Relaxed structures from a DFT study of Si on Al's site next to a vacancy of As in AlAs (F-43m)

They can include metastable forms and reference structures, such as a clean host or a free molecule. Learned potentials proposed many of the starting structures, and made any amorphous part.

A periodic cell (Al127As127Si, charge +2), relaxed in r2SCAN:
255
Lattice="-11.3575 11.3575 11.3575 11.3575 -11.3575 11.3575 11.3575 11.3575 -11.3575" pbc="T T T"
Al 11.352 11.344 -11.311
Al 11.373 8.535 -8.489
As 7.097 7.097 -7.098
As 9.927 9.935 -7.095
Al 11.35 5.671 -5.672
Al 17.026 5.679 -5.678
Al 8.51 8.511 -5.672
Al 14.166 8.534 -5.695
Al 11.373 11.328 -5.695
Al 8.518 14.187 -5.678
Al 5.682 17.028 -5.681
As 7.097 4.258 -4.259
As 12.776 4.258 -4.258
As 18.45 4.261 -4.26
As 4.263 7.096 -4.257
As 9.933 7.094 -4.255
As 7.097 9.937 -4.258
As 4.258 12.777 -4.257
As 7.1 15.611 -4.26
As 12.773 9.934 -4.25
Al 11.363 2.836 -2.838
Al 17.032 2.841 -2.84
Al 8.515 5.676 -2.837
Al 14.195 5.689 -2.85
Al 5.675 8.524 -2.837
Al 11.35 8.511 -2.832
Al 8.528 11.356 -2.85
Al 5.68 14.193 -2.84
Al 2.838 17.039 -2.825
As 7.095 1.447 -1.417
As 12.782 1.419 -1.421
As 18.45 1.418 -1.419
As 4.286 4.255 -1.416
As 9.937 4.258 -1.419
As 15.614 4.266 -1.427
As 1.416 7.1 -1.417
As 7.097 7.098 -1.418
As 12.776 7.097 -1.419
As 4.258 9.943 -1.421
As 9.936 9.937 -1.419
As 1.417 12.776 -1.419
As 7.105 12.775 -1.427
As 4.257 15.612 -1.419
As 1.419 18.47 -1.401
Al 2.602 3.038 -0.199
Al 17.032 -0.002 0.002
Al 8.559 2.828 0.011
Al 14.201 2.842 -0.003
Al 19.86 2.839 0
Al 5.667 5.719 0.011
Al 11.363 5.677 0.003
Al 17.032 5.679 -0.002
Al 2.829 8.539 -0.006
Al 8.515 8.524 0.003
Al 14.194 8.515 0.004
Al 5.681 11.362 -0.003
Al 11.354 11.356 0.004
Al 2.837 14.193 0.002
Al 8.518 14.193 -0.002
Al -0.001 17.037 0.009
Al 5.678 17.022 0
Al 2.826 19.871 0.046
As 18.45 -1.423 1.421
As 9.965 1.418 1.421
As 15.614 1.42 1.419
As 21.28 1.417 1.422
As 7.094 4.255 1.392
As 12.781 4.26 1.42
As 18.45 4.258 1.421
As -1.428 7.101 1.427
As 4.257 7.126 1.421
As 9.935 7.096 1.415
As 15.616 7.096 1.42
As 1.413 9.943 1.42
As 7.099 9.943 1.42
As 12.773 9.934 1.421
As 4.259 12.776 1.419
As 9.935 12.777 1.42
As 1.416 15.612 1.421
As 7.097 15.612 1.421
As 4.255 18.442 1.423
As -1.398 18.478 1.427
As 7.113 -1.442 1.462
As 1.489 -1.35 1.498
As 1.397 4.274 1.462
Si 3.02 0.181 2.66
Al 17.032 -2.842 2.841
Al 8.563 0.005 2.834
Al 14.2 -0.001 2.84
Al 19.86 -0.007 2.846
Al 11.378 2.845 2.849
Al 17.032 2.837 2.841
Al -2.837 5.664 2.84
Al 2.845 5.724 2.833
Al 14.2 5.68 2.841
Al -0.003 8.524 2.839
Al 5.684 8.539 2.849
Al 11.356 8.518 2.843
Al 2.838 11.361 2.84
Al 8.518 11.362 2.841
Al -0.003 14.193 2.841
Al 5.676 14.193 2.841
Al -2.83 17.046 2.841
Al 2.832 17.021 2.846
Al 5.632 -2.845 2.852
Al -0.006 2.793 2.852
Al 8.532 5.693 2.857
Al 5.877 3.037 3.076
As 4.181 -1.351 4.19
As 1.489 1.341 4.189
As 12.776 -4.262 4.261
As 7.079 -4.246 4.259
As 9.94 -1.425 4.264
As 15.615 -1.423 4.262
As 7.113 1.377 4.281
As 12.782 1.419 4.265
As 18.45 1.418 4.262
As -1.407 4.24 4.259
As 4.216 4.273 4.281
As 9.939 4.256 4.262
As 15.614 4.258 4.261
As -4.255 7.089 4.259
As 1.414 7.101 4.264
As 7.095 7.1 4.262
As 12.774 7.096 4.259
As -1.423 9.937 4.261
As 4.258 9.943 4.265
As 9.934 9.936 4.259
As 1.416 12.776 4.262
As 7.097 12.776 4.261
As -1.422 15.616 4.259
As 4.257 15.612 4.262
As 1.416 18.446 4.262
Al 11.348 -5.674 5.674
Al 8.508 -2.84 5.679
Al 14.192 -2.84 5.679
Al 5.632 -0.014 5.684
Al 11.363 0 5.681
Al 17.032 -0.002 5.681
Al 2.825 2.793 5.684
Al 14.199 2.843 5.687
Al 8.538 2.851 5.706
Al -0.001 5.669 5.678
Al 5.69 5.699 5.706
Al 11.361 5.683 5.688
Al -2.835 8.509 5.674
Al 2.839 8.524 5.681
Al 8.522 8.523 5.688
Al 14.196 8.516 5.672
Al -0.001 11.353 5.679
Al 5.682 11.36 5.687
Al 11.354 11.358 5.672
Al -2.842 14.194 5.672
Al 2.837 14.193 5.681
Al 8.51 14.201 5.677
As 9.931 -4.258 7.097
As 4.251 -4.237 7.076
As 7.079 -1.42 7.085
As 12.776 -1.422 7.101
As -1.398 1.412 7.076
As 4.255 1.417 7.113
As 9.94 1.412 7.106
As 1.419 4.24 7.085
As 7.096 4.258 7.106
As 12.776 4.264 7.107
As -1.419 7.092 7.096
As 4.251 7.101 7.105
As 9.939 7.1 7.105
As 15.609 7.091 7.095
As -4.262 9.934 7.096
As 1.417 9.937 7.101
As 7.102 9.938 7.107
As 12.772 9.933 7.096
As -1.423 12.782 7.1
As 4.258 12.777 7.1
As 9.93 12.77 7.095
Al 8.507 -5.674 8.513
Al 14.179 -5.664 8.503
Al 5.669 -2.84 8.518
Al 11.348 -2.835 8.513
Al 2.832 -0.007 8.533
Al 8.503 -0.001 8.515
Al 14.194 0.004 8.517
Al -0.002 2.83 8.517
Al 5.678 2.839 8.533
Al 11.358 2.844 8.526
Al -2.835 5.669 8.513
Al 2.838 5.664 8.515
Al 8.522 5.683 8.528
Al -5.667 8.49 8.497
Al 0.004 8.509 8.513
Al 5.682 8.52 8.526
Al 11.357 8.518 8.528
Al -2.825 11.339 8.503
Al 2.843 11.355 8.517
Al 8.52 11.357 8.533
Al -5.691 14.185 8.477
As 9.929 -7.1 9.939
As 7.092 -4.259 9.935
As 4.257 -1.423 9.942
As 9.929 -1.42 9.933
As 1.416 1.418 9.942
As 7.097 1.419 9.942
As -1.42 4.254 9.935
As 4.257 4.258 9.942
As 9.938 4.262 9.943
As -4.261 7.09 9.939
As 1.419 7.09 9.933
As 7.1 7.099 9.943
As -7.142 9.916 9.923
As -1.418 9.934 9.94
As 4.257 9.935 9.938
As 9.951 9.938 9.957
Al -5.479 11.12 11.157
Al 11.329 -5.658 11.345
Al -2.819 8.49 11.345
Al 8.51 -2.838 11.353
Al 5.676 -0.002 11.361
Al 11.349 0.003 11.353
Al 2.837 2.837 11.361
Al 8.518 2.841 11.361
Al 0.001 5.671 11.353
Al 5.68 5.679 11.361
Al 2.842 8.51 11.353
Al 8.518 8.517 11.367
Al 0.02 11.347 11.351
As 7.097 -1.422 12.778
As 4.259 1.42 12.778
As 9.935 1.419 12.777
As 1.417 4.258 12.778
As 7.105 4.267 12.779
As -1.417 7.091 12.784
As 4.258 7.096 12.777
As 1.425 9.931 12.778
Al 5.682 -2.848 14.194
Al 2.838 -0.001 14.193
Al 8.518 -0.002 14.192
Al -0.009 2.843 14.194
Al 5.681 2.842 14.192
Al -2.855 5.681 14.197
Al 2.836 5.68 14.193
Al 0.005 8.516 14.197
As 4.258 -1.426 15.611
As 1.413 1.419 15.611
As 7.099 1.419 15.611
As -1.429 4.264 15.617
As 4.258 4.26 15.611
Al 5.684 -0.01 17.015
Al 2.829 2.845 17.015
Al 5.675 5.676 17.03
As 4.257 1.418 18.428
As 1.416 4.256 18.454
Al 2.845 0.006 19.83
Al -0.028 2.851 19.855
As 1.397 1.377 21.28

A periodic cell (Al127As127Si, charge +2), relaxed in HSE06:
255
Lattice="-11.3653 11.3653 11.3653 11.3653 -11.3653 11.3653 11.3653 11.3653 -11.3653" pbc="T T T"
Al 11.107 8.301 -8.301
As 12.817 7.1 -7.1
As 9.919 9.989 -7.084
Al 11.349 5.664 -5.664
Al 8.495 8.512 -5.659
As 7.097 4.259 -4.259
As 12.792 4.261 -4.261
As 9.942 7.105 -4.259
As 7.095 9.951 -4.256
As 4.268 12.785 -4.27
Al 5.673 2.84 -2.84
Al 11.362 2.839 -2.839
Al 17.041 2.847 -2.847
Al 8.515 5.677 -2.835
Al 14.205 5.683 -2.833
Al 5.675 8.518 -2.838
Al 11.355 8.515 -2.818
Al 2.846 11.361 -2.848
Al 8.522 11.364 -2.834
Al 5.688 14.201 -2.85
As 7.107 1.425 -1.425
As 12.786 1.422 -1.422
As 18.46 1.423 -1.423
As 4.242 4.247 -1.419
As 9.945 4.264 -1.422
As 15.627 4.262 -1.42
As 1.42 7.107 -1.422
As 7.095 7.097 -1.419
As 12.786 7.101 -1.414
As 4.261 9.945 -1.421
As 9.938 9.944 -1.413
As 7.101 12.787 -1.419
As 4.26 15.624 -1.423
Al 5.731 -0.008 0.008
Al 11.37 -0.001 0.001
Al 17.034 0.006 -0.006
Al 2.791 2.844 -0.016
Al 8.531 2.843 0.002
Al 14.204 2.843 0
Al 5.668 5.678 0
Al 11.364 5.68 0.006
Al 2.84 8.526 -0.001
Al 8.516 8.519 0.004
Al 0 11.36 0.001
Al 5.685 11.36 -0.001
Al 2.849 14.183 -0.01
Al 0.008 16.999 0.008
Si 0.185 -0.185 0.186
As 7.135 -1.42 1.42
As 12.785 -1.423 1.423
As 18.455 -1.419 1.419
As 4.281 1.446 1.376
As 9.951 1.426 1.421
As 15.623 1.422 1.421
As 1.418 4.275 1.419
As 7.109 4.27 1.414
As 12.787 4.263 1.422
As -1.423 7.107 1.421
As 4.262 7.107 1.421
As 9.944 7.104 1.421
As 1.422 9.945 1.423
As 7.102 9.943 1.422
As 4.264 12.779 1.421
As 1.42 15.595 1.42
Al 5.727 -2.83 2.83
Al 11.371 -2.846 2.846
Al 17.034 -2.842 2.842
Al 8.547 0.01 2.85
Al 14.204 0.001 2.84
Al 19.886 0.016 2.791
Al -0.016 2.844 2.791
Al 11.369 2.849 2.847
Al 17.049 2.842 2.833
Al 2.842 5.696 2.842
Al 8.527 5.69 2.847
Al 14.209 5.681 2.839
Al -0.001 8.526 2.84
Al 5.683 8.526 2.844
Al 11.364 8.525 2.839
Al -2.849 11.361 2.847
Al 2.845 11.359 2.846
Al 8.522 11.366 2.839
Al -0.01 14.183 2.85
Al 5.682 14.198 2.84
Al 2.83 17.003 2.83
Al 5.706 2.87 2.853
Al 3.063 0.257 3.064
As 18.483 1.419 4.243
As -1.42 4.247 4.243
As 7.104 -4.262 4.262
As 12.785 -4.27 4.271
As 18.462 -4.262 4.262
As 4.264 -1.451 4.265
As 9.951 -1.421 4.265
As 15.623 -1.421 4.262
As 1.376 1.446 4.281
As 7.106 1.423 4.26
As 12.785 1.421 4.262
As 4.261 4.268 4.262
As 9.945 4.27 4.268
As 15.631 4.26 4.258
As 1.42 7.107 4.262
As 7.105 7.107 4.266
As 12.786 7.103 4.259
As -1.422 9.945 4.262
As 4.27 9.945 4.271
As 9.942 9.945 4.259
As -4.27 12.785 4.268
As 1.421 12.779 4.265
As 7.103 12.785 4.263
As -1.423 15.624 4.261
As 4.262 15.626 4.262
Al 5.681 -5.681 5.682
Al 11.365 -5.694 5.694
Al 17.039 -5.688 5.688
Al 2.83 -2.83 5.728
Al 8.532 -2.84 5.682
Al 14.204 -2.844 5.684
Al 0.008 -0.008 5.732
Al 5.701 0.016 5.701
Al 11.37 0.001 5.685
Al 17.052 0 5.669
Al -2.841 2.84 5.673
Al 8.529 2.85 5.689
Al 14.212 2.838 5.675
Al 2.853 2.87 5.706
Al 0 5.678 5.669
Al 5.688 5.691 5.688
Al 11.365 5.697 5.687
Al -2.838 8.518 5.675
Al 2.844 8.526 5.684
Al 8.523 8.532 5.684
Al -0.002 11.36 5.685
Al 5.693 11.365 5.694
Al -2.85 14.201 5.689
Al 2.839 14.198 5.682
As 7.1 -7.1 7.1
As 12.779 -7.126 7.126
As 4.262 -4.262 7.105
As 9.945 -4.262 7.103
As 15.623 -4.266 7.105
As 1.42 -1.42 7.135
As 7.104 -1.427 7.104
As 12.787 -1.422 7.103
As -1.425 1.425 7.107
As 4.26 1.423 7.106
As 9.943 1.42 7.102
As -4.259 4.259 7.098
As 1.414 4.27 7.109
As 7.106 4.267 7.106
As 12.779 4.256 7.095
As -1.42 7.097 7.095
As 4.265 7.107 7.105
As 9.945 7.122 7.119
As 1.421 9.943 7.103
As -4.256 9.951 7.095
As 7.125 9.951 7.126
As -1.42 12.787 7.102
As 4.262 12.785 7.103
Al 11.338 -8.542 8.542
Al 8.518 -5.676 8.519
Al 14.198 -5.684 8.524
Al 5.682 -2.84 8.532
Al 11.364 -2.839 8.523
Al 2.849 0.01 8.547
Al 8.525 0.003 8.526
Al 0.001 2.843 8.531
Al 5.688 2.85 8.53
Al 11.366 2.834 8.523
Al -2.836 5.677 8.516
Al 2.847 5.69 8.528
Al 8.525 5.692 8.525
Al 14.218 5.659 8.495
Al -5.66 8.512 8.495
Al 0.004 8.519 8.517
Al 5.684 8.532 8.524
Al 11.349 8.574 8.521
Al -2.834 11.364 8.523
Al 2.838 11.366 8.523
Al 8.541 11.392 8.542
As 9.942 -7.095 9.942
As 7.103 -4.262 9.946
As 9.943 -1.421 9.943
As 7.101 1.42 9.944
As 12.786 1.413 9.939
As -1.422 4.264 9.946
As 4.268 4.27 9.946
As 9.94 4.258 9.941
As -4.26 7.105 9.942
As 1.42 7.104 9.944
As 7.118 7.122 9.946
As 12.741 7.084 9.919
As -1.414 9.944 9.939
As 4.258 9.945 9.943
As -7.084 9.989 9.919
As 12.701 -10.018 10.018
As 4.264 -1.421 9.951
As 1.42 1.426 9.952
As 10.017 10.03 10.018
Al -8.302 8.302 11.108
Al 8.541 -8.542 11.339
Al -5.664 5.664 11.35
Al 8.521 8.574 11.35
Al 5.693 -5.694 11.365
Al 11.359 -5.67 11.359
Al 2.845 -2.846 11.372
Al 8.522 -2.839 11.365
Al 0 -0.001 11.37
Al 5.685 0.001 11.371
Al -2.84 2.839 11.363
Al 2.846 2.849 11.37
Al 8.522 2.834 11.367
Al 0.005 5.68 11.364
Al 5.687 5.697 11.366
Al -2.819 8.515 11.355
Al 2.839 8.525 11.365
As 10.017 -10.018 12.701
As 9.919 7.084 12.741
As 7.125 -7.126 12.78
As 4.27 -4.27 12.785
As 1.422 -1.422 12.786
As 7.102 -1.422 12.787
As -1.422 1.422 12.786
As 4.261 1.421 12.786
As 9.938 1.413 12.786
As -4.262 4.261 12.792
As 1.421 4.263 12.787
As 7.095 4.256 12.779
As -7.101 7.101 12.817
As -1.414 7.101 12.787
As 4.258 7.103 12.786
Al 8.523 -5.684 14.198
Al 5.683 -2.844 14.204
Al 2.84 0.001 14.204
Al -0.001 2.843 14.204
Al 5.675 2.838 14.212
Al -2.834 5.683 14.205
Al 2.838 5.681 14.21
Al 8.495 5.659 14.218
As 7.105 -4.266 15.623
As 4.262 -1.421 15.624
As 1.42 1.422 15.624
As -1.42 4.262 15.628
As 4.257 4.26 15.631
Al 5.688 -5.688 17.039
Al 2.842 -2.842 17.035
Al -0.006 0.006 17.035
Al -2.847 2.847 17.042
Al 2.833 2.842 17.05
Al 5.668 0 17.052
As 4.261 -4.262 18.462
As 1.418 -1.419 18.455
As -1.424 1.423 18.46
As 4.242 1.419 18.484
Al 2.791 0.016 19.887

A periodic cell (Al127As127Si), relaxed in r2SCAN:
255
Lattice="-11.3575 11.3575 11.3575 11.3575 -11.3575 11.3575 11.3575 11.3575 -11.3575" pbc="T T T"
As 12.776 9.935 -9.935
Al 11.362 8.51 -8.51
Al 8.519 11.348 -8.513
As 7.118 7.083 -7.083
As 12.818 7.104 -7.104
As 9.945 9.924 -7.09
Al 5.685 5.669 -5.669
Al 8.589 8.446 -5.667
Al 5.704 11.332 -5.679
Al 8.514 14.194 -5.687
Al 11.683 5.556 -5.558
As 7.105 4.251 -4.251
As 18.448 4.263 -4.263
As 10.057 6.981 -4.264
As 4.264 7.097 -4.256
As 7.142 9.894 -4.265
As 12.782 9.929 -4.263
As 4.275 12.76 -4.263
As 9.935 12.776 -4.261
As 7.097 15.613 -4.263
Al 14.073 5.541 -3.184
Si 11.462 2.951 -2.949
Al 5.676 2.836 -2.836
Al 17.013 2.845 -2.845
Al 8.566 5.629 -2.835
Al 2.838 5.686 -2.832
Al 5.699 8.502 -2.836
Al 11.366 8.492 -2.845
Al 8.524 11.346 -2.84
Al 2.848 11.353 -2.837
Al 5.682 14.19 -2.841
As 15.501 4.265 -1.54
As 12.788 6.975 -1.546
As 1.418 1.418 -1.418
As 7.073 1.406 -1.406
As 12.661 1.431 -1.431
As 18.444 1.427 -1.427
As 9.945 4.144 -1.426
As 4.258 4.263 -1.418
As 1.424 7.114 -1.402
As 7.13 7.073 -1.43
As 4.27 9.931 -1.417
As 9.947 9.922 -1.428
As 1.422 12.774 -1.419
As 7.099 12.768 -1.418
As 4.258 15.61 -1.423
Al 14.149 2.835 -0.05
Al 11.356 5.63 -0.051
Al 16.965 5.666 -0.072
Al 14.185 8.442 -0.074
Al 5.661 -0.009 0.008
Al 11.323 -0.02 0.02
Al 17.029 0.004 -0.004
Al 22.711 -0.002 0.001
Al 2.836 2.844 -0.001
Al 8.496 2.804 0.022
Al 19.866 2.84 -0.005
Al -0.002 5.687 0.005
Al 5.685 5.68 -0.001
Al 2.839 8.544 0.027
Al 8.523 8.51 -0.004
Al 11.359 11.346 -0.005
Al 0.002 11.362 0.011
Al 5.674 11.358 0.01
Al 2.835 14.2 0.004
Al 8.518 14.191 0.001
Al 0.004 17.031 0.003
Al 5.683 17.03 -0.009
Al 2.834 19.878 -0.009
As 7.1 -1.419 1.419
As 12.776 -1.425 1.425
As 18.453 -1.419 1.419
As 4.252 1.426 1.422
As 9.925 1.406 1.445
As 15.591 1.431 1.387
As 21.288 1.418 1.42
As 1.417 4.263 1.422
As 7.091 4.258 1.427
As 12.77 4.251 1.412
As 18.413 4.265 1.376
As -1.421 7.11 1.427
As 4.262 7.106 1.423
As 9.95 7.072 1.387
As 15.602 7.083 1.4
As 7.1 9.934 1.419
As 12.784 9.892 1.375
As -1.411 12.785 1.434
As 4.251 12.784 1.433
As 9.937 12.768 1.419
As 1.425 15.621 1.428
As 7.097 15.614 1.422
As -1.412 18.447 1.433
As 1.427 9.983 1.465
Al 5.685 -2.834 2.834
Al 11.361 -2.846 2.846
Al 17.052 -2.847 2.847
Al 2.834 0.009 2.837
Al 14.199 0.001 2.833
Al -0.006 2.841 2.838
Al 5.672 2.842 2.847
Al 11.355 2.837 2.842
Al 17.021 2.836 2.819
Al 2.839 5.684 2.84
Al 8.52 5.68 2.833
Al 14.188 5.669 2.832
Al 5.671 8.534 2.848
Al 11.355 8.502 2.819
Al -2.834 11.362 2.847
Al 8.51 11.357 2.844
Al 5.672 14.201 2.848
Al 2.867 17.061 2.815
Al 8.51 -0.008 2.857
Al -0.002 8.539 2.856
Al 2.827 11.431 2.915
Al 0.009 14.202 2.865
Al -2.769 17.024 2.911
As 7.125 -4.244 4.243
As 4.275 -1.396 4.244
As 18.449 1.417 4.248
As -1.436 4.263 4.244
As 9.937 9.93 4.248
As 12.782 -4.264 4.264
As 9.945 -1.421 4.266
As 15.624 -1.423 4.256
As 1.414 1.423 4.261
As 7.097 1.426 4.267
As 12.782 1.419 4.26
As 4.254 4.263 4.265
As 9.937 4.263 4.26
As 15.616 4.256 4.254
As 1.418 7.104 4.261
As 7.096 7.106 4.256
As 12.775 7.096 4.254
As -1.407 9.971 4.286
As 4.244 9.958 4.275
As -4.227 12.788 4.285
As 7.086 12.784 4.268
As 4.267 15.655 4.253
As 1.431 12.904 4.382
As -1.301 15.621 4.375
Al 5.705 -5.652 5.652
Al 11.36 -5.683 5.682
Al 2.867 -2.815 5.654
Al 8.529 -2.836 5.685
Al 14.202 -2.84 5.68
Al 0.004 -0.004 5.684
Al 5.683 0.009 5.685
Al 11.363 0.001 5.682
Al 2.836 2.84 5.683
Al 8.52 2.844 5.682
Al 14.205 2.833 5.68
Al -0.006 5.677 5.671
Al 5.679 5.684 5.68
Al 11.351 5.686 5.68
Al -2.837 8.525 5.677
Al 2.831 8.525 5.688
Al 8.493 8.543 5.679
Al -5.672 11.358 5.677
Al -0.001 11.409 5.727
Al 5.607 11.429 5.692
Al 11.355 11.352 5.671
Al -2.792 14.192 5.729
Al 2.715 14.543 5.816
As 12.781 -7.101 7.101
As 4.267 -4.254 7.06
As 9.942 -4.261 7.105
As 7.097 -1.422 7.1
As 12.781 -1.421 7.102
As 4.258 1.423 7.105
As 9.937 1.418 7.101
As 1.417 4.262 7.101
As 7.097 4.263 7.102
As 12.775 4.256 7.095
As -1.42 7.098 7.094
As 4.258 7.103 7.101
As 9.922 7.113 7.095
As 15.612 7.092 7.094
As -4.266 9.931 7.099
As 1.413 9.946 7.106
As 12.774 9.936 7.095
As 7.056 9.981 7.092
As 9.938 12.774 7.096
As 4.143 12.898 7.092
As -1.411 12.785 7.214
Al 11.356 -8.519 8.519
Al 8.515 -5.684 8.515
Al 5.672 -2.848 8.513
Al 11.36 -2.837 8.525
Al 2.835 -0.004 8.515
Al 8.518 -0.001 8.523
Al 0 2.837 8.519
Al 5.682 2.84 8.525
Al 11.357 2.838 8.52
Al -2.838 5.675 8.513
Al 2.847 5.677 8.525
Al 8.514 5.687 8.521
Al 14.194 5.674 8.517
Al -5.685 8.511 8.516
Al -0.002 8.516 8.521
Al 5.664 8.539 8.521
Al 11.352 8.52 8.517
Al 2.791 11.408 8.522
Al 8.508 11.362 8.517
Al -2.861 11.335 8.553
As 9.938 -7.096 9.941
As 7.086 -4.268 9.931
As 4.251 -1.434 9.93
As 9.937 -1.42 9.947
As 1.422 1.418 9.941
As 7.099 1.418 9.946
As -1.42 4.257 9.939
As 9.935 4.261 9.939
As -4.26 7.091 9.931
As 1.425 7.098 9.939
As 7.092 7.109 9.94
As 12.771 7.096 9.934
As -7.106 9.936 9.931
As 9.93 9.937 9.939
As 4.234 9.97 9.927
As 4.274 4.262 9.954
As -1.433 9.912 9.951
Al 8.51 -2.845 11.357
Al 5.674 -0.01 11.357
Al 2.848 2.836 11.362
Al 8.524 2.84 11.369
Al 0.006 5.675 11.356
Al 5.704 5.679 11.383
Al -2.847 8.5 11.366
Al 2.841 8.525 11.356
Al 8.519 8.513 11.367
As 7.1 -1.419 12.781
As 4.27 1.417 12.784
As 1.424 4.256 12.778
As 7.142 4.265 12.821
As -7.083 7.113 12.753
As -1.412 7.091 12.778
As 4.267 7.102 12.78
Al 8.493 -5.679 14.172
Al 5.671 -2.848 14.181
Al 2.84 -0.027 14.171
Al 0.002 2.832 14.194
Al 5.699 2.836 14.212
Al -2.829 5.672 14.193
Al 2.844 5.678 14.197
As 7.096 -4.256 15.609
As 4.262 -1.424 15.609
As 1.424 1.402 15.601
As -1.415 4.252 15.618
As 4.264 4.256 15.618
Al 5.679 -5.68 17.031
Al 2.839 -2.841 17.031
Al -2.842 2.842 17.041
Al 2.838 2.832 17.029
As 4.258 1.418 18.452
Al 2.836 0.001 19.871
